Calculated properties

gas-phase protolysis Ta((CH3)3CN)(N(CH3)2)3 + HCOOH → Ta((CH3)3CN)(N(CH3)2)2(HCOO) + HN(CH3)2 / ωB97X-D3(BJ) / Ta-O distance (new bond, first product): 2.15 Å / Mayer bond index for the Ta-O bond formed in the first product: 0.88 / Hirshfeld charge q(Ta) in the first product: 0.69 e / length of the newly formed H–N bond in the second product: 1.01 Å / H–N Mayer bond order in the second product (new bond): 0.98